First-principles data

P substituting for Ti at the coincidence interface of C54 TiSi2(001) with Ta-terminated WC-type TaN(0001), one solute atom per 1.38 nm², matched at 7:19 surface cells, rotated by 4.2°, TaN strained by -1.2% and -1.8%, with a the shortest axis and c the longest | r2SCAN (remark: not checked against measurements; an idealized interface, with no sites tried inside the TaN; the host has moments that may be an artifact; may depend strongly on the coverage; the conductor would break within itself first) | solute energy on the TaN fracture surface minus that on a substitutional site in bulk TiSi2: -5.87 eV